First-principles data

An O atom (bonded to 2 Ga and 1 Zn at 1.81 to 1.97 Å) in amorphous gallium-zinc oxide (1:1 Ga:Zn) (sample 5, generated by quenching, no defect introduced) was studied in r2SCAN with semicore states (remark: such values missed their lab check; a learned potential made the glass), where its ¹⁷O quadrupolar coupling constant C_Q equals 3.99 MHz.
An O atom (bonded to 3 In and 1 Zn; 3.39 Å from the defect) at interstitial H (charge -1; as H on metal; nearest metals Zn at 1.6 Å, In at 2.0 Å, In at 2.7 Å, Ga at 3.1 Å and In at 3.4 Å) in amorphous oxide with a metal composition of In:Ga:Zn = 3:1:1 was studied in HSE06 on r2SCAN geometries (remark: such values missed their lab check; a learned potential made the glass; usually not the lowest form at this charge; the sign means little, as η is near 1), where its ¹⁷O quadrupolar coupling constant C_Q equals 1.54 MHz.
Within LAK on r2SCAN geometries, an O atom (bonded to 2 Ga and 1 Zn at 1.83 to 2.02 Å) in amorphous Ga-Zn oxide (Ga:Zn = 5:1) (defect-free, quenched sample 7) (remark: such values missed their lab check; a learned potential made the glass) is found to have a ¹⁷O quadrupolar coupling constant C_Q of 4.85 MHz.
An O atom (bonded to 3 Ga; 2.10 Å from the defect) at an O vacancy holding one H (charge -1; as H on metal; the missing O was bonded to 3 Ga; nearest metals Ga at 1.7 Å, Ga at 1.7 Å, Ga at 1.7 Å, Ga at 3.5 Å and Ga at 3.7 Å) in amorphous oxide with a metal composition of In:Ga:Zn = 1:4:1 was studied in HSE06 on r2SCAN geometries (remark: such values missed their lab check; a learned potential made the glass; metals trap two of the electrons, and in HSE06 such forms are almost never as stable as charge +1), where its ¹⁷O quadrupolar coupling constant C_Q equals 6.48 MHz.